bare m-HfO2(001) surface, surface Hf atom (bonded to 5 O, and to N of the adsorbate; 0.8 Å below the adsorbate-free surface's top heavy atom) beside intact adsorbed NH3, surface coverage 0.95 nm⁻² / r2SCAN+rVV10 (remark: the surface is metastable, as it has a lower form) / shortest Hf–O bond length 1.99 angstrom / maximum Hf–O bond length 2.31 angstrom / bond length between surface Hf and adsorbate N 2.35 angstrom